Computed values

We ran r2SCAN on Rb3SbBrCl5 in P1, triclinic and found that its ε∞ (r2SCAN) is 2.88.
When BaAuBi in P6_3/mmc, hexagonal is calculated with r2SCAN+rVV10, the heat of formation is -0.92 eV atom⁻¹.